VAg2LiS4 [I-42m, no. 121] by r2SCAN meta-GGA → energy above hull (E_hull) 7 meV/atom, cohesive energy (E_coh) 3.72 eV per atom, mass density 3.84 g/cm³
In2PdSr [Cmcm, no. 63] by r2SCAN meta-GGA → magnitude of the In quadrupole coupling constant 170 MHz, highest zero-field quadrupole resonance frequency of the In nuclei 28.1 MHz
ZnSrPoO5 [C2/c, no. 15] by r2SCAN meta-GGA → effective mass of holes in the b direction 1.7 m0, hole mass 10° off the bc-plane normal 3.1 m0, effective hole mass along a direction tilted 10° from the c axis 5.2 m0
LiNdGeO4 [Pbcn] by r2SCAN meta-GGA → effective mass of electrons 0.49 m0